Compound & Case & Method & Remark & ¹¹⁵In quadrupolar coupling constant C_Q [MHz] & Asymmetry η_Q of the quadrupole coupling tensor \\
\hline
amorphous InGaZnO4 quenched at 3 K/ps & In atom (bonded to 5 O; 2.18 Å from the defect) at an O vacancy holding one H (charge +1; as H on metal; the missing O was bonded to 2 In, 1 Ga and 1 Zn; nearest metals Ga at 1.6 Å, Zn at 2.0 Å, In at 2.2 Å, In at 2.6 Å and Zn at 3.3 Å) & DFT (r2SCAN) & such values missed their lab check, which had only other elements; a learned potential made the glass & 212 & 0.64 \\